compound & symmetry & system & functional & remark & result \\
\hline
Cr4Cu2CN & Pmm2 & -0.75% uniaxial strain along [001] & PET-OMat-S (machine-learned potential) & - & E_strain 0.426 meV/atom; stress along the uniaxial loading direction (positive for tension) -1.653 GPa \\
Li3TaO4 & Pmn21 & - & GGA-PBEsol & doubtful & hole eff. mass (directional harmonic avg.) 3.126 m_0 \\
Mo3Ti & Fm-3m & at 5 GPa & r²SCAN & - & DOS near EF (about ±0.2 eV) 0.760 states/eV per atom; average Fermi velocity 5.927 10⁵ m/s \\
InBN2 & R3m & - & PET-OMAD-S (machine-learned potential) & - & formation energy from the elements 0.0 eV per atom \\